DFT results

| Compound | Symmetry | Method | Volume [Å³/atom] |
|---|---|---|---|
| Ti2Pt2S7Te | Cm, No. 8 | DFT (r2SCAN) | 20.6 |
| LaPt2Zn3 | P6/mmm, No. 191 | DFT (LDA) | 17.1 |
| B2NP | R3m, No. 160 | hybrid DFT (HSE06) | 8.6 |
| AuCuIn4 | P4/mmm, No. 123 | OFR2 | 21.9 |